With r²SCAN, we obtain for Y2Co6Al3B in P-6m2 (ε_[0001] = -2%, uniaxial) a density of states within about 0.4 eV of the Fermi level of 0.678 states/eV per atom and a largest spin moment on one atom of 0.802 μB.
Calculations on ScTlTe2O8 in P-3m1 with GGA-PBEsol (remark: doubtful) yield a hole mass (harmonic mean over directions) of 2.098 m_e.